[DFT (PBEsol)] α-cristobalite SiO2(101) with a single-silanol density of 4.9 nm⁻², band of the bend of OH bonded to Hf (2 modes per cell) at the reacting site before the step Hf-O-H* + Zr(NMe2)4 → Hf-O-Zr(NMe2)3* + HNMe2 (earlier: HfCl4 binds at O-H and loses Cl as HCl, then H2O replaces the grafted group's Cl with OH, releasing HCl (three times)), 1.6 nm² per periodic cell (remark: such values missed their lab check in r2SCAN+rVV10; less sure, as it couples to atoms that were held): intensity-weighted mean harmonic frequency = 647 cm^-1
[PBE0-D3(BJ)/SMD//B3LYP-D4] the aqueous cleavage of the Ge-Ge bond of GeH(GeH3)2-GeH3 (a cluster model of germanium) by NH2O⁻, 3 further explicit waters, etchant at 1 mol/L, direct path with no adduct (remark: this method missed its lab check): Gibbs free energy of the reactant complex relative to the separated reactants at 25 °C = 25.4 kJ/mol, relative Gibbs energy ΔG of the intermediate (bond cleaved, incoming group bound to the central atom, 25 °C, separated reactants as zero) = 87.3 kJ/mol, relative Gibbs energy of TS2 (hydrogen transfer, 25 °C, separated reactants as zero) = 128.7 kJ/mol, relative Gibbs energy of the post-reaction complex (25 °C, separated reactants as zero) = 63.7 kJ/mol
[rev-vdW-DF2] Mn at the CSL interface of Ir(111) with two graphene layers, solute density one per 0.83 nm², 13:16 coincidence cell, 13.9° rotation, graphene strained by -0.5% and -0.5% (remark: not checked against measurements; an idealized interface, with no sites tried inside the graphene): lowest segregation energy, referenced to a substitutional site in bulk Ir (negative values favour segregation) = -0.27 eV
[RPBE//r²SCAN+rVV10] bulk GaF3 (R-3c), etch reaction GaF3(s) + Hdmae(g) → GaF2(dmae)(g) + HF(g) (dmae = 2-dimethylaminoethoxide) (remark: only r2SCAN+rVV10 has a lab check's verdict): energy change of the overall reaction per etched atom = 0.50 eV